First-principles data

According to r²SCAN, YbAu in Pnma, no. 62 has a (ρλ)_max (worst transport axis) of 25.2 ×10⁻¹⁶ Ω m².
According to r2SCAN+rVV10, Fe2NbTe3 in P21/m, no. 11 has a (ρλ)_max (worst transport axis) of 357 ×10⁻¹⁶ Ω m² and a degree of transport spin polarisation of 12 %.
According to r²SCAN, Ba2PdGa5 in Cmcm, no. 63 has a (ρλ)_max (worst transport axis) of 83.8 ×10⁻¹⁶ Ω m².
According to r²SCAN, CaPtZn in Pnma, no. 62 has a (ρλ)_max (worst transport axis) of 19.7 ×10⁻¹⁶ Ω m².
At the r²SCAN level, TiRh6Ga in P4/mmm shows a (ρλ)_max (worst transport axis) of 11.0 ×10⁻¹⁶ Ω m².
At the r2SCAN+rVV10 level, HfTi2Te4 in C2/m, no. 12 shows a (ρλ)_max (worst transport axis) of 87.6 ×10⁻¹⁶ Ω m² and a degree of transport spin polarisation of 19 %.
At the r²SCAN level, MoRh4 in I4/m shows a (ρλ)_max (worst transport axis) of 7.26 ×10⁻¹⁶ Ω m².
At the r²SCAN level, SrAu4Ga8Si in P4mm shows a (ρλ)_max (worst transport axis) of 37.3 ×10⁻¹⁶ Ω m².
At the r²SCAN level, SrPd2PtAs in P4/nmm, no. 129 shows a (ρλ)_max (worst transport axis) of 24.8 ×10⁻¹⁶ Ω m².
According to r²SCAN, Ba2YPd4Sn3 in P-4m2, no. 115 has a (ρλ)_max (worst transport axis) of 82.5 ×10⁻¹⁶ Ω m².
At the r²SCAN level, Sc4Rh3Ir in I4/mmm shows a (ρλ)_max (worst transport axis) of 21.0 ×10⁻¹⁶ Ω m².
At the r2SCAN+rVV10 level, Y6AsP2Te3 in C2/m, no. 12 shows a (ρλ)_max (worst transport axis) of 44.3 ×10⁻¹⁶ Ω m².
According to r²SCAN, La4GaCBi in Cmcm, no. 63 has a (ρλ)_max (worst transport axis) of 126 ×10⁻¹⁶ Ω m².
At the r²SCAN level, CoPdAs4 in P2/m, no. 10 shows a (ρλ)_max (worst transport axis) of 50.9 ×10⁻¹⁶ Ω m².
According to r²SCAN, V5Mo4Al in P4/mmm, no. 123 has a (ρλ)_max (worst transport axis) of 45.5 ×10⁻¹⁶ Ω m².
According to r²SCAN, Sr3Zn4Ge4 in Immm, no. 71 has a (ρλ)_max (worst transport axis) of 137 ×10⁻¹⁶ Ω m².
According to r²SCAN, YCo5Ga7 in Imm2 has a (ρλ)_max (worst transport axis) of 29.1 ×10⁻¹⁶ Ω m² and a degree of transport spin polarisation of 49 %.
According to r²SCAN, CaPtGeSi in Cmcm has a (ρλ)_max (worst transport axis) of 30.9 ×10⁻¹⁶ Ω m².
According to r²SCAN, ScNi3Ge2 in P63/mmc has a (ρλ)_max (worst transport axis) of 24.9 ×10⁻¹⁶ Ω m².
According to r2SCAN+rVV10, CoTeS in P3m1, no. 156 has a (ρλ)_max (worst transport axis) of 32.2 ×10⁻¹⁶ Ω m².
According to r²SCAN, Sc4C2ON in I-4m2, no. 119 has a (ρλ)_max (worst transport axis) of 20.5 ×10⁻¹⁶ Ω m².
At the r²SCAN level, ScZr2Ir3 in P-3m1, no. 164 shows a (ρλ)_max (worst transport axis) of 7.76 ×10⁻¹⁶ Ω m².
According to r²SCAN, Zr4NbNi4P4 in I4/m, no. 87 has a (ρλ)_max (worst transport axis) of 20.1 ×10⁻¹⁶ Ω m².
According to r²SCAN, V3CrFe2 in Cmmm, no. 65 has a (ρλ)_max (worst transport axis) of 13.3 ×10⁻¹⁶ Ω m² and a degree of transport spin polarisation of 17 %.
According to r²SCAN, LaY2Ni4Ga2 in C2/m, no. 12 has a (ρλ)_max (worst transport axis) of 28.8 ×10⁻¹⁶ Ω m².
At the r²SCAN level, NbWIr2 in P4/mmm, no. 123 shows a (ρλ)_max (worst transport axis) of 7.60 ×10⁻¹⁶ Ω m².
At the r²SCAN level, LaPd2B2C in I4/mmm, no. 139 shows a (ρλ)_max (worst transport axis) of 19.9 ×10⁻¹⁶ Ω m².
According to r2SCAN+rVV10, Rb2LaPaTe4 in P2/m has a (ρλ)_max (worst transport axis) of 887 ×10⁻¹⁶ Ω m².
At the r²SCAN level, LaRuRhB2 in F222, no. 22 shows a (ρλ)_max (worst transport axis) of 34.7 ×10⁻¹⁶ Ω m².
According to r²SCAN, YPtP in P63/mmc, no. 194 has a (ρλ)_max (worst transport axis) of 24.4 ×10⁻¹⁶ Ω m².
According to r²SCAN, orthorhombic dicobalt phosphide has a (ρλ)_max (worst transport axis) of 90.4 ×10⁻¹⁶ Ω m².
According to r²SCAN, MgNbPd6 in P4/mmm, no. 123 has a (ρλ)_max (worst transport axis) of 34.7 ×10⁻¹⁶ Ω m².